DFT results

Q: What does DFT (r2SCAN) give for an O atom (bonded to 1 In and 2 Ga; to 2 In and 2 Ga without the defect; 3.15 Å from the defect) at an O vacancy (charge +2; the missing O was bonded to 2 In and 2 Zn; nearest metals Zn at 2.3 Å, In at 2.5 Å, Zn at 3.1 Å, Ga at 3.3 Å and In at 3.3 Å) in low-density a-InGaZnO$_{4}$ (ρ = 5.24 g/cm³) (remark: not checked against measurements; a learned potential made the glass; without the cell's charged background, about 0.2 eV higher per unit of positive charge; with the core hole its sign may differ)?
A: The O 1s binding energy shift without final-state effects, relative to the O average in the defect-free film is 0.42 eV and the initial-state chemical shift of the O 1s XPS binding energy from the same atom's defect-free value is -0.14 eV.